Q: What does r²SCAN+rVV10 give for SnRaS3 (P6_3/mmc)?
A: The formation energy is -1.28 eV/atom.

Task: estimate the HSE06+D3 result for SiS2F12 (R-3m).
Answer: formation energy -2.22 eV/atom

Task: estimate the r²SCAN+rVV10 result for MgHgIn2 (P4/mmm).
Answer: formation energy -0.08 eV/atom

Task: estimate the DFT-r2SCAN result for Au2Pd7Y3 (Cmmm).
Answer: formation energy -0.89 eV/atom

Q: What does HSE06+D3 give for SnSrAs2 (I-42d)?
A: The formation energy is -0.64 eV/atom.

Task: estimate the DFT-r2SCAN result for In4GeP4F25Br (P1).
Answer: formation energy -2.50 eV/atom

Task: estimate the r²SCAN+U result for CuAg3O2 (R-3m).
Answer: formation energy -0.30 eV/atom

Q: What does DFT-r2SCAN give for TaBeN2 (P6_3mc)?
A: The formation energy is -1.11 eV/atom.

Task: estimate the r²SCAN+rVV10 result for InNa5P6O18 (P1).
Answer: formation energy -2.33 eV/atom

Task: estimate the DFT-r2SCAN result for TiSrLi2S4 (I-42m).
Answer: formation energy -1.74 eV/atom

Task: estimate the DFT-r2SCAN result for Ru8La3B6 (Fmmm).
Answer: formation energy -0.48 eV/atom

Q: What does DFT-r2SCAN give for MgLiSi3As5 (Pna2_1)?
A: The formation energy is -0.33 eV/atom.

Task: estimate the rev-vdW-DF2 result for WSiP3 (R3m).
Answer: formation energy -0.29 eV/atom

Q: What does DFT-r2SCAN give for Lu4GeAs3 (Pm-3m)?
A: The formation energy is -1.43 eV/atom.

Task: estimate the DFT-r2SCAN result for half-Heusler CoNbGe.
Answer: formation energy -0.51 eV/atom

Task: estimate the DFT-HSE06 result for PaBi6Sr8SbO24 (P-1).
Answer: formation energy -2.11 eV/atom

Task: estimate the DFT-r2SCAN result for WNbGeSi3 (P4mm).
Answer: formation energy -0.29 eV/atom

Task: estimate the DFT-r2SCAN result for Sc2Se3O9 (P6_3/m).
Answer: formation energy -1.94 eV/atom
Experiment gives Sc2Se3O9 (amorphous) a formation enthalpy of -660.91 kcal/mol (298 K, solution calorimetry).

Q: What does DFT-r2SCAN give for AlMg2B4O (R-3m)?
A: The formation energy is -0.85 eV/atom.

Q: What does r²SCAN+U give for Mo3RhGaO8 (Cc)?
A: The formation energy is -1.73 eV/atom.

Q: What does DFT-r2SCAN give for PbO2 (I4/m)?
A: The formation energy is -0.89 eV/atom.
When PbO2 (plattnerite, P42/mnm) is measured, the formation enthalpy is -277.4 kJ/mol (298.15 K).

Q: What does DFT-r2SCAN give for InIr4Sc3 (Im-3m)?
A: The formation energy is -0.93 eV/atom.

Q: What does DFT-r2SCAN give for LaSbO (P2_1/m)?
A: The formation energy is -2.47 eV/atom.

Q: What does DFT-HSE06 give for LiCuB2S4 (I-4)?
A: The formation energy is -0.67 eV/atom.